Simulation summary

Within HSE06, Cr5B3 (space group I4/mcm) is found to have a calculated Eg of 0.00 eV. When Cr5B3 (I4/mcm) is measured, the band gap is 0 eV (metallic, no gap).
Within r²SCAN, PdRh₂Cu₄Cr (space group P4̄m2) is found to have a calculated Eg of 0.00 eV.
Ga₂NbV₂ (space group P4/mbm) (under uniaxial strain of -2.4% in the [110] direction, other dimensions fixed) was studied in GGA-PBEsol, where its calculated Eg equals 0.00 eV.
Within r²SCAN, W₈Ta₂Nb (space group C2/m) is found to have a calculated Eg of 0.00 eV.
CoTaSe₅ (space group Cmcm) was studied in rVV10, where its calculated Eg equals 0.00 eV.
Mg₆Te₅Se (space group C2/m) was studied in HSE06, where its calculated Eg equals 1.18 eV.
Within LDA, Ga₂Si₂O₇ (space group C2/m) (uniaxial [001] strain of -1.2%) is found to have a calculated Eg of 3.71 eV.
Within PBEsol+DMFT, SnMnTl₂Te₄ (space group I4̄2m) ((001)-plane biaxial strain: +1%) is found to have a calculated Eg of 0.92 eV.